Ga5N3P2 in R3m, #160, Eu substituting for Ga (site 3 of 5), 1 of 15 replaced; r²SCAN (remark: doubtful: this method may have relaxed the cell to another structure than the given one); density of states within about 0.4 eV of the Fermi level: 0.168 states/eV per atom; spin polarisation near the Fermi level: 54.39 %
CuAsSe in Pnma, neutral Cu interstitial, 24-atom cell; PBEsol; density of states within about 0.4 eV of the Fermi level: 0.182 states/eV per atom
TiRuRhZn, thin (110)-oriented layer, thickness ~8 Å, Ni replacing the outermost Rh atoms; optB86b-vdW; work function: 4.6 eV
YGaI4 in C2/m, neutral I vacancy (next to 2 Ga and 1 Y), 36-atom cell; N12; largest spin moment on one atom: 0.113 μB
β-PbO2 in P42/mnm, Cl substituting for O, 1 in 16; SCAN+rVV10 (remark: doubtful: it includes the strain energy of another functional's geometry); substitution energy: 0.6 eV
Pb3TeSeBr2 in P-1, #2; revTPSS (remark: doubtful: it includes the strain energy of another functional's geometry); energy of mixing from Pb3Te2Br2 and Pb3Se2Br2 in the C2/m structure: 8.162 meV/atom
CrIrGa2 in Fm-3m, (110) surface, 10.7 Å film; WC; work function: 4.8 eV
Pd6Al5 in Immm, #71, (001)-oriented surface, film thickness 19.3 Å; HSE06; computed band gap: 0.0 eV